{"compound": "amorphous-phase SiO₂", "system": "reaction Si-O + H2 → Si-H + H-O of one molecule with one Si-O bond, attack at the Si of one SiO4 unit, 1.64 Å bond picked for low final-state energy, leaving O shared by 2 Si with a bridging angle of 157°", "method": "PBE0-D3(BJ) on r²SCAN+rVV10 geometries", "remark": "a learned potential made the glass", "calculated electronic gap of the cell at k = 0 before the gas molecule enters [eV]": 8.25, "calculated zone-center band gap of the supercell with the intact molecule next to the reaction site [eV]": 8.27, "calculated Γ-point band gap of the cell at the transition state [eV]": 7.67, "calculated Γ-point electronic gap of the cell in the reaction's final state [eV]": 8.11}
{"compound": "monoclinic HfO2", "space_group": "P21/c", "system": "interstitial Cu, net spin 1 μB at charge 0 and 0 μB at charge -1", "method": "HSE06", "remark": "one charge is never the lowest (negative U); the host also self-traps holes; such values missed their lab check", "emission linewidth at 0 K for hole capture by the -1 charge state [eV]": 0.50}
{"compound": "gas-phase reaction ScMe3 + H2O → ScMe2(OH) + CH4", "method": "r²SCAN-D4//PBE0-D3(BJ)", "remark": "not checked against measurements; the reactants first form a complex; the barrier from the reactants' complex may be much higher", "one-step barrier height in enthalpy at 298 K with respect to the free reactants [kJ mol⁻¹]": -105.8}
{"compound": "reaction (Cp)* → cyclo[CCHCHCHCH]* + H* on Si-terminated CoSi2(111) precovered with 16.1 Si per nm²", "system": "periodic surface cell of 1.12 square nanometres", "method": "rev-vdW-DF2", "remark": "not checked against measurements", "ΔE_r (each adsorbed species calculated separately) [eV]": 0.36}
{"compound": "gas-phase oxidative addition Ru(C2H5)Cp(CO) + HCl → RuH(C2H5)CpCl(CO)", "method": "transition-state theory with Eckart tunneling on ωB97M-V//ωB97X-D3(BJ)", "remark": "this method missed its lab check on rates; may be far slower at low pressure", "log10 k_HPL at 100 °C (k in cm³/molecule/s)": -16.7, "log10 k_HPL at 200 °C (k in cm³/molecule/s)": -15.8, "log10 k_HPL at 300 °C (k in cm³/molecule/s)": -15.1, "log10 k_HPL at 400 °C (k in cm³/molecule/s)": -14.7}
{"compound": "clean Ta-terminated θ-TaN(0001) surface with an adsorbed Bi_4 cluster", "system": "most favorable adsorption geometry found, cluster unreacted with the surface", "method": "PBEsol", "remark": "the same calculation in r2SCAN+rVV10 missed its lab check; a larger cell may hold a lower, longer shape", "−E_form per atom of the adsorbed cluster, relative to isolated adatoms (positive = stable) [eV]": -0.11, "detachment energy of one atom to an isolated adatom [eV]": -0.16, "average energy per atom needed to remove all atoms of the cluster from the surface to vacuum as free atoms [eV]": 4.85, "E_frag (2 + 2 atoms, fragments adsorbed) [eV]": 0.28}
{"compound": "dissociation of an isolated PbF₂ molecule into PbF and F⁻ upon capture of a free electron", "method": "B2GP-PLYP-D3(BJ)//ωB97X-D3(BJ)", "remark": "not checked against measurements", "reaction threshold energy from thermochemistry at 0 K [eV]": 1.07}
{"compound": "non-crystalline In–Ga–Zn oxide with [In]:[Ga]:[Zn] = 1:1:4", "system": "O atom (bonded to 4 Zn; 3.37 Å from the defect) at interstitial H (charge -1; as a hydroxyl; nearest metals Zn at 2.5 Å, Zn at 2.5 Å, Zn at 2.5 Å, Zn at 2.6 Å and Zn at 3.1 Å)", "method": "r2SCAN", "remark": "such values missed their lab check; a learned potential made the glass; metals trap two of the electrons, and in HSE06 such forms are almost never as stable as charge +1; the sign means little, as η is near 1", "C_Q(¹⁷O) [MHz]": 2.34, "η (EFG)": 0.92}